Simulation summary

formula & symmetry & system & theory & length of the most stretched Mo–Mo bond at 11.2% tensile strain [Å] & length of the most stretched Mo–Mo bond at 12.5% tensile strain [Å] & length of the most stretched Mo–Mo bond at 15% tensile strain [Å] \\
\hline
Mo & Im-3m, #229 & ordered Au-for-Mo substitution (1 per 16 Mo sites), charge-neutral Mo$_{15}$Au cell with Pm-3m symmetry, uniaxial tensile loading along [100], all other stress components relaxed to zero & DFT (r2SCAN) & 3.662 & 3.716 & 3.818 \\